Calculated properties

Q: What does DFT-PBEsol give for Gd substituting for Hf in cotunnite HfO2 (Pnma) (1 in 8) (remark: doubtful)?
A: The net μ_spin per cell is 6.387 μB and the maximum site-projected spin moment is 6.794 μB.

Task: estimate the PET-OMat-S (machine-learned potential) result for a neutral vacant Zr site (Va_{Zr}) (site 2 of 3) in Zr5Ru (#123) (24-atom host supercell, Zr-rich regime).
Answer: formation energy 2.77 eV

Q: What does DFT-PBEsol give for Cs2AuCdO (#11)?
A: The cell volume per atom is 30.2 Å³/atom.

Q: What does DFT (r2SCAN) give for a (110) film of MoMnAs (about 8 Å thick (on the ordered crystal's own axes)) (remark: doubtful)?
A: The workfunction is 4.35 eV.